Simulation summary

Within PBEsol, the (010) surface of YScIn2N4 (C2/m) (6.7 Å film) is found to have an E_surf of 2.0 J/m^2.

Within PBEsol, a (010)-oriented monoclinic Al5InAs6 surface (Cm) (d_slab = 6.1 Å) is found to have an E_surf of 0.8 J/m^2.

a (11-20)-oriented hexagonal TiMoN2 surface (P-6m2) (d_slab = 5.7 Å) was studied in PBE (remark: doubtful: it includes the strain energy of another functional's geometry), where its E_surf equals 2.7 J/m^2.

The (0001) surface of Mg (R-3m) (13.0 Å film) was studied in PBE (remark: doubtful: it includes the strain energy of another functional's geometry), where its E_surf equals 0.5 J/m^2. When Mg (P63/mmc) is measured, the mean surface energy is 0.79 J/m².

a (100)-oriented tetragonal FeCl2 surface (P42/mnm) (d_slab = 14.8 Å) was studied in PBE (remark: not the ground state), where its E_surf equals 0.0 J/m^2.

a (10-10)-oriented rhombohedral VMoC2 surface (R-3m) (d_slab = 4.3 Å) was studied in PET-OMAD-S (machine-learned potential), where its E_surf equals 3.1 J/m^2.

a (010)-oriented orthorhombic Na2CdCl4 surface (Pbam) (d_slab = 5.9 Å) was studied in PBE (remark: doubtful: it includes the strain energy of another functional's geometry), where its E_surf equals 0.2 J/m^2.

Within PBEsol, a (100)-oriented monoclinic ordered Sn0.5Ge0.5 surface (C2/m) (d_slab = 5.4 Å) is found to have an E_surf of 0.4 J/m^2.

a (110)-oriented cubic FeAl surface (Pm-3m) (d_slab = 4.1 Å) was studied in PBE, where its E_surf equals 1.7 J/m^2.

Within PBE, the (001) surface of Hf3Zr2 (C2/m) (21.7 Å film) is found to have an E_surf of 1.8 J/m^2.

Within PBE, a (10-10)-oriented trigonal In5GaP6 surface (P31m) (d_slab = 18.7 Å) is found to have an E_surf of 0.5 J/m^2.

a (010)-oriented orthorhombic PdNiGe2 surface (Pmc21) (d_slab = 18.0 Å) was studied in PBEsol, where its E_surf equals 1.7 J/m^2.